With HSE06 with spin-orbit coupling where it matters, over all directions, we obtain for MnAlSi (No. 129) an electron effective mass of 1.51 mₑ.
With r2SCAN+rVV10, without spin-orbit coupling, over all directions, we obtain for NaBiSe<sub>2</sub> (No. 15) an electron effective mass of 0.27 mₑ.
Calculations on MgSb<sub>2</sub>I<sub>2</sub> (No. 166) with HSE06 with spin-orbit coupling where it matters, over all directions yield an electron effective mass of 0.36 mₑ.
With r2SCAN, without spin-orbit coupling, over all directions, we obtain for ScSnS<sub>3</sub> (No. 151) an electron effective mass of 0.58 mₑ.
With HSE06 with spin-orbit coupling where it matters, we obtain for Ca3PbS4 (I4/mmm) (carriers: both) an electron effective mass of 0.18 mₑ.
Calculations on LuCuCdZnTe<sub>4</sub> (No. 160) (carriers: electrons) with HSE06 with spin-orbit coupling where it matters, over all directions yield an electron effective mass of 0.48 mₑ.
Calculations on HgGa<sub>2</sub>Si<sub>6</sub>Se<sub>2</sub> (No. 164) with HSE06 with spin-orbit coupling where it matters, over all directions yield an electron effective mass of 0.35 mₑ.
As measured, HgI2 (phase not stated) has an electron mass of 0.39 m_e (along c, polaron mass, at 5 K or lower, cyclotron resonance). Calculations on α-mercuric iodide (No. 137) (carriers: both) with HSE06 with spin-orbit coupling where it matters yield an electron effective mass of 0.23 mₑ.
Calculations on ordered In<sub>0.5</sub>Ga<sub>0.5</sub>F<sub>3</sub> (No. 148) with HSE06 with spin-orbit coupling where it matters yield an electron effective mass of 0.51 mₑ.
With r2SCAN+U, without spin-orbit coupling, over all directions, we obtain for Bi<sub>2</sub>CoMnO<sub>6</sub> (No. 15) an electron effective mass of 0.65 mₑ.
Calculations on ScInS<sub>2</sub> (No. 166) with r2SCAN+rVV10, without spin-orbit coupling, over all directions yield an electron effective mass of 0.87 mₑ.
With HSE06 with spin-orbit coupling where it matters, over all directions, we obtain for cubic CdO2Sr (Fd-3m) an electron effective mass of 0.30 mₑ.
In experiments on Sb2Se3 (Pnma), the electron mass is 2.2 m_e. With HSE06 with spin-orbit coupling where it matters, over all directions, we obtain for orthorhombic antimony selenide an electron effective mass of 0.38 mₑ.
Calculations on Tl<sub>2</sub>CaS<sub>2</sub> (No. 166) with HSE06 with spin-orbit coupling where it matters, over all directions yield an electron effective mass of 1.00 mₑ.
With HSE06 without spin-orbit coupling, over all directions, we obtain for PtGeS (No. 198) (carriers: electrons) an electron effective mass of 1.63 mₑ.
With HSE06 with spin-orbit coupling where it matters, we obtain for CaInGaO4 (Pnma) (carriers: electrons) an electron effective mass of 0.30 mₑ.
With HSE06 with spin-orbit coupling where it matters, we obtain for zinc hexafluorostannate (ZnSnF<sub>6</sub>) (No. 148) an electron effective mass of 0.55 mₑ.
With HSE06 with spin-orbit coupling where it matters, over all directions, we obtain for ordered Na<sub>0.5</sub>Li<sub>0.5</sub>Ca<sub>2</sub>SbO (No. 115) an electron effective mass of 0.35 mₑ.
Calculations on Ge<sub>3</sub>W<sub>4</sub>S<sub>11</sub> (No. 147) with r2SCAN+rVV10, without spin-orbit coupling, over all directions yield an electron effective mass of 0.49 mₑ.
With HSE06 with spin-orbit coupling where it matters, over all directions, we obtain for ordered BaMg<sub>0.5</sub>Cd<sub>1.5</sub>As<sub>2</sub> (No. 115) (carriers: both) an electron effective mass of 0.32 mₑ.
With HSE06 with spin-orbit coupling where it matters, over all directions, we obtain for Si<sub>6</sub>As<sub>8</sub>Se<sub>3</sub> (No. 157) (carriers: electrons) an electron effective mass of 0.35 mₑ.
With HSE06 with spin-orbit coupling where it matters, over all directions, we obtain for ZnSnP2 (P-4m2) an electron effective mass of 0.19 mₑ.
With HSE06 with spin-orbit coupling where it matters, we obtain for MgCd<sub>2</sub>P<sub>2</sub> (No. 164) an electron effective mass of 0.22 mₑ.
Calculations on HgSnF<sub>6</sub> (No. 148) with HSE06 with spin-orbit coupling where it matters yield an electron effective mass of 0.53 mₑ.
With HSE06 with spin-orbit coupling where it matters, over all directions, we obtain for Ca<sub>2</sub>GeTeO<sub>7</sub> (No. 74) (carriers: both) an electron effective mass of 0.36 mₑ.
With HSE06 with spin-orbit coupling where it matters, over all directions, we obtain for ordered Ga<sub>0.5</sub>Al<sub>0.5</sub>GeSi<sub>2</sub>Te (No. 166) an electron effective mass of 0.37 mₑ.
With HSE06 with spin-orbit coupling where it matters, over all directions, we obtain for Ge2SeS (P21/m) (carriers: electrons) an electron effective mass of 0.48 mₑ.
With r²SCAN, we obtain for AlTeBr (No. 61) an electron effective mass of 0.84 mₑ.
With HSE06 with spin-orbit coupling where it matters, over all directions, we obtain for cubic tin telluride an electron effective mass of 0.14 mₑ.
Calculations on BeSnP2 (P-4m2) with HSE06 with spin-orbit coupling where it matters, over all directions yield an electron effective mass of 0.28 mₑ.
Calculations on Tl<sub>4</sub>CaO<sub>3</sub> (No. 166) (carriers: both) with HSE06 with spin-orbit coupling where it matters yield an electron effective mass of 0.30 mₑ.
With r2SCAN, without spin-orbit coupling, over all directions, we obtain for LiSrYH<sub>4</sub>F<sub>2</sub> (No. 107) an electron effective mass of 0.89 mₑ.